Calculated properties

Calculations on substitutional silicon on the titanium site in monoclinic dibarium titanate (substituted fraction x = 1/4) with M06-2X yield a computed widest DOS gap near the Fermi level E$_{F}$ of 8.404 eV and a computed E$_{LUMO}$ − E$_{HOMO}$ of 8.404 eV.

Calculations on a neutral selenium-site vacancy (next to 3 Zr) in trigonal LiZrMn$_{2}$Se$_{6}$ [No. 164] (30-atom simulation cell) with r2SCAN+rVV10 yield a density of states within about 0.4 eV of the Fermi energy of 0.448 states/eV per atom, a spin polarization near the Fermi level of 62.97 % and a maximum atom-resolved spin moment of 3.810 Bohr magnetons.

Calculations on a perovskite manganese(II) titanate(100) slab (10.6 Å thick film) with SOGGA (remark: not the ground state) yield a magnetic moment of 1.00 Bohr magnetons per atom.

Calculations on a tetragonal TaIr$_{2}$Ga(100) slab [No. 139] (6.0 Å thick film) with DFT-LDA (remark: doubtful) yield a density of states within about 0.2 eV of the Fermi energy of 0.923 states/eV per atom.

Calculations on an atomically thin sheet of InGeTe$_{3}$ with rSCAN yield an ionization potential (IP) of 5.60 eV.

With r²SCAN, we obtain for Heusler ScCu$_{2}$Ga a density of states within about 0.2 eV of the Fermi energy of 0.317 states/eV per atom and a mean magnitude of the group velocity on the Fermi surface of 6.461 10⁵ m/s.

With GGA-PBEsol, we obtain for Ni6AgBi [P4/mmm] a bulk elastic modulus of 176 GPa.

With OFR2, we obtain for Zr2Ti2TeSe4S3 [Pm] (remark: doubtful: it includes the strain energy of another functional's geometry) a formation energy referenced to the P2/m phases of ZrTiSe$_{2}$S$_{2}$ and ZrTiTe$_{2}$Se$_{2}$ of 2.039 meV atom⁻¹.

Calculations on a tetragonal Ta$_{2}$Mo$_{3}$(110) slab [No. 123] (9.0 Å thick film) with r2SCAN+SOC yield a vacuum work function of 4.59 eV.

Calculations on a tetragonal SrHN(110) slab [No. 107] (10.6 Å thick film) with DFT-LDA yield an ionization potential (IP) of 2.65 eV.

Calculations on a monoclinic K$_{2}$HgCl$_{4}$(001) slab [No. 12] (6.9 Å thick film) with HSE yield a computed lowest direct band-gap energy E$_{dir}$ of 4.539 eV.

Calculations on a neutral O interstitial in SrAg9Zn3 [C2/m] (26-atom cell, from the pure elements) with HSE (remark: doubtful: it includes the strain energy of another functional's geometry) yield a defect formation energy of -1.38 eV.